Ni1 Pd1 Pt2 Si4 (Pm) by revTPSS → near-Fermi-level density of states (DOS, window half-width ≈ 0.2 eV) 0.292 states/eV per atom
WGe2 (I4/mmm) by PBE+SOC → near-Fermi-level density of states (DOS, window half-width ≈ 0.2 eV) 0.276 states/eV per atom, average band velocity magnitude at E_F 4.540 10⁵ m/s
Au2 Si2 Y1 (I4/mmm) by RPBE → near-Fermi-level density of states (DOS, window half-width ≈ 0.2 eV) 0.241 states/eV per atom
Co1 Ni6 Pt1 (P4/mmm) by PBE → near-Fermi-level density of states (DOS, window half-width ≈ 0.2 eV) 1.502 states/eV per atom, DOS spin polarization near E_F -74.22 %, largest on-site spin moment 1.826 Bohr magnetons
Be1 Ge1 P2 (R3m), using the BeGeAs₂ cell parameters by PBEsol → near-Fermi-level density of states (DOS, window half-width ≈ 0.2 eV) 0.035 states/eV per atom
C1 Ru3 Zr1 (Pm3̄m) by PBE+rVV10L → near-Fermi-level density of states (DOS, window half-width ≈ 0.2 eV) 0.306 states/eV per atom
Si1 W1 (Cmmm) by PBEsol → near-Fermi-level density of states (DOS, window half-width ≈ 0.2 eV) 0.574 states/eV per atom, isotropic shear modulus μ (Hill approximation) 86.19 GPa, modulus of elasticity (Hill average) 230.5 GPa, polycrystalline Poisson's ratio ν (Hill average) 0.337, isotropic aggregate V_P 5.329 km/s, speed of sound (shear waves, polycrystal) 2.641 km/s
Fe2 Ni1 Pd1 (Pmm2) by LDA → near-Fermi-level density of states (DOS, window half-width ≈ 0.2 eV) 0.916 states/eV per atom, average band velocity magnitude at E_F 2.836 10⁵ m/s, DOS spin polarization near E_F -58.48 %, largest on-site spin moment 2.597 Bohr magnetons